Computed values

tetragonal Co2CuAl4 [I4/mmm]; DFT-PBEsol; theoretical bandgap energy: 0.0 eV
Zn5In2Te4Se4 [C2]; r²SCAN0; theoretical bandgap energy: 2.3 eV
trigonal TaTi2O6(11-20) surface [P-31m], 5.0 Å slab; DFT-HSE06; theoretical bandgap energy: 1.2 eV
monoclinic Sn3Se4(001) surface [C2/m], 18.6 Å slab; HISS; theoretical bandgap energy: 0.0 eV
HfZr2SnO8 [P-42m]; QSGW; theoretical bandgap energy: 6.5 eV
IrBiP [P21/c], (010) surface, 9.4 Å film; HSE12s; theoretical bandgap energy: 0.0 eV
tetragonal BeZn3Te4(100) surface [I-42m], 6.0 Å slab; DFT-HSE06; theoretical bandgap energy: 1.4 eV
triclinic Ga6PSb2As3 [P1]; PBE0-1/3; theoretical bandgap energy: 2.2 eV